## Au5Cu (space group No. 123)
PET-OMAD-S (machine-learned potential) results
volume per atom: 16.0 Å³/atom

## ζ′-Au5Sn
GGA-PBEsol results
remark: without LO-TO splitting
ω_max(Γ): 142 cm^-1